Calculated properties

Sr2HF10P [P-1, no. 2] by r2SCAN → electron effective mass at 17° from [1−1−1] 0.60 mₑ, electron effective mass at 14° from [1−11] 0.62 mₑ, electron effective mass at 25° from [110] 0.67 mₑ
Bi2CoTm6 [P-62m, no. 189] by r²SCAN+rVV10 → formation enthalpy -0.6 eV/atom
Cu5Mg7Ca [Imm2, no. 44] by r2SCAN → CIELAB lightness 90, redness (a*) 1, color parameter b* 10, C* value in CIELAB color space 10
Pb3RbCl7 [C2/m, no. 12] by r²SCAN shifted to the HSE06 gap + SOC → photon energy at which the direct absorption coefficient reaches 1 μm⁻¹ 3.69 eV, calculated offset of the absorption onset above the band gap 0.17 eV, photon energy at which the direct absorption coefficient reaches 10 μm⁻¹ 3.78 eV, 589 nm absorption coefficient due to k-conserving transitions 0.00 per μm, ideal solar conversion efficiency of a 0.5 micron thick PV cell without phonon-assisted absorption 0.6 %
HgCu2GeTe2Se2 [C2, no. 5] by HSE06 + SOC → CBM effective mass 0.07 mₑ
KTP-type RbTiO5As by r2SCAN → mean Bader basin volume V_Bader of Rb 26.0 Å^3, mean Bader basin volume V_Bader of Ti 7.0 Å^3, mean Bader basin volume V_Bader of As 7.7 Å^3, mean Bader basin volume V_Bader of O 15.5 Å^3
Rh2NiFe [P4/mmm, no. 123] by r2SCAN → bulk modulus 213 GPa
IrYGe [P4/nmm, no. 129] by r2SCAN → wavelength of the dip in R(λ) 740 nm, reflectance R(λ_dip) 39 %